Computed values

- zinc-blende GaAs (No. 216), Sn_Ga-Hᵢ complex, charge +1, spin 1/2, about C3v symmetry, nucleus: As with 1 H at 1.56 Å, 3 Ga at 2.48 Å and 1 Sn at 2.95 Å, 2.95 Å from the atom with the most spin: r²SCAN on HSE06 geometries (remark: this charge is never the stable one) ⁷⁵As nuclear quadrupole coupling constant 78.0 MHz, local spin population from Voronoi analysis 0.034 electrons